r²SCAN+U predicts that MnLiKO$_2$ (C2/m) has a magnitude of e²qQ/h at the Li site of 0.091 MHz, a frequency of the uppermost Li NQR line of 0.051 MHz, an electric field gradient V$_{zz}$ at Mn of 6.54 ×10²¹ V/m², a (V$_{xx}$ − V$_{yy}$)/V$_{zz}$ at the Mn site of 0.01, a magnitude of e²qQ/h at the Mn site of 52.2 MHz and a frequency of the uppermost Mn NQR line of 15.7 MHz.